At the HSE06 level, nitrogen interstitial migration in ordered zinc-blende SiGe (1- charge state) shows a 3D migration barrier of 1.21 eV.